Crystal, Symmetry, Theory, PBEsol-calculated K_Reuss at 300 K [GPa]
PbLu2Se4, P2/m, "PBEsol, Reuss's bound at 300 K", 45.1
HfZrN3, C2/m, "PBEsol, Reuss's bound at 300 K", 207
Li4NF, I41/a, "PBEsol, Reuss's bound at 300 K", 52.1
LuLiS2, R-3m, "PBEsol, Reuss's bound at 300 K", 49
FeAl3, P42/mnm, "PBEsol, Reuss's bound at 300 K", 111.8
double perovskite Ba2NaIO6, -, "PBEsol, Reuss's bound at 300 K", 77.4
ZrPa3S4, Pm-3m, "PBEsol, Reuss's bound at 300 K", 146
Lu2O6S, C2/c, "PBEsol, Reuss's bound at 300 K", 129.3